At the r2SCAN+rVV10 level, Ge2Se3 (R-3m) (at 300 K) shows a median vg (heat carriers, lowest-κ direction) of 1.5 km s⁻¹ and a median heat-carrier lifetime in the least thermally conductive direction of 27 ps.

At the r2SCAN+rVV10 level, GaTe (R-3m, #166) (temperature: 300 K) shows a median vg (heat carriers, lowest-κ direction) of 0.90 km s⁻¹ and a median heat-carrier lifetime in the least thermally conductive direction of 95 ps.

At the r2SCAN+rVV10 level, AlPSe (C2/m) (at 300 K) shows a median heat-carrier speed in the most thermally conductive direction of 2.5 km s⁻¹ and a median heat-carrier lifetime in the most thermally conductive direction of 13 ps.

At the r²SCAN level, AcOCl (P4/nmm) (at 600 K) shows a median heat-carrier speed in the most thermally conductive direction of 1.7 km s⁻¹ and a median heat-carrier lifetime in the most thermally conductive direction of 4.0 ps.